DFT results

Calculations on a cluster of 6 Pt atoms on Si(111) with each top Si atom bonded to one CH3 with r2SCAN+rVV10 (remark: this method missed its lab check; reactions weren't searched for, so a lower one may exist) yield a relative energy of the surface-bond-cleaving geometry versus the lowest-lying intact geometry of -7.73 eV.

Calculations on Nb_6/NH-TiN(111) (full NH layer on the next N sites) with r2SCAN+rVV10 (remark: an idealized termination; this method missed its lab check; reactions weren't searched for, so a lower one may exist) yield a relative energy of the surface-bond-cleaving geometry versus the lowest-lying intact geometry of -13.10 eV.

With r2SCAN+rVV10, we obtain for a 6-atom Pt cluster on W(110), with half a layer of O in threefold hollows (2×1) (remark: this method missed its lab check; reactions weren't searched for, so a lower one may exist) a relative energy of the surface-bond-cleaving geometry versus the lowest-lying intact geometry of -4.63 eV.